Simulation summary

Compound  Space group  Theory  K$_{0}$ [GPa]
AgGa2PTe2  I-4m2  DFT (PBEsol)  58
cubic ordered CoSn$_{0.25}$Si$_{1.75}$  No. 215  r2SCAN meta-GGA  182
tetragonal ScGa$_{3}$Al$_{2}$N$_{6}$  No. 115  PET-OMAD-S (machine-learned potential)  178
TaWN2  Cmc21  PET-OMAD-S (machine-learned potential)  347
rhombohedral LiCdTeI  No. 160  DFT-LDA  29
ZrRuPdSi2  I-4m2  SevenNet-0 (machine-learned potential)  169
CoBiS4  C2/m  vdW-DF2  38
monoclinic ScBS$_{3}$  No. 12  DFT (PBEsol)  85
tetragonal PtPd$_{2}$Cd  No. 123  HSE06 hybrid DFT  163
cubic TaZn$_{7}$  No. 225  PET-OMat-S (machine-learned potential)  91
tetragonal Mg$_{2}$YSi$_{2}$  No. 123  HSEsol  77
Nb4SnC2P  P-6m2  PET-MAD-S 1.6 (machine-learned potential)  159